DFT results

| Formula | Symmetry | Functional | Result |
|---|---|---|---|
| ordered YTaGe0.5Si0.5 | P4mm | SCAN | volume 21 Å³/atom |
| Hf2Ti3Ir | R-3m | SCAN+rVV10 | density of states within about 0.2 eV of the Fermi level 1.150 states/eV per atom |